C1 Mo1 N2 Ti2 (space group P6̄m2, no. 187), nitrogen-site oxygen, 1 in 8 by PBE (remark: doubtful: it includes the strain energy of another functional's geometry) → ΔE_sub -1.23 eV
ScGaAl2N4 (space group Pm), Zn substituting for Ga, 1 in 4 by LDA (remark: doubtful: it includes the strain energy of another functional's geometry) → ΔE_sub 2.61 eV
C2 Si1 Ti1 (space group P3m1, no. 156), titanium-site niobium (site 2 of 3), 1 in 12 by PET-OMat-S+D3(BJ) (machine-learned potential) → ΔE_sub 0.59 eV
InGaAl₂N₄ (indium gallium aluminum nitride) (space group Pm, no. 6), gallium-site magnesium, 1 in 4 by SevenNet-l3i5+D3(BJ) (machine-learned potential) → ΔE_sub 0.66 eV